{"formula": "orthorhombic Al2 Ni1 Pt1", "sg": "Pmmm, orthorhombic", "case": "(110) face, thickness t = 4.2 Å", "xc": "PBE", "work function [eV]": 4.9}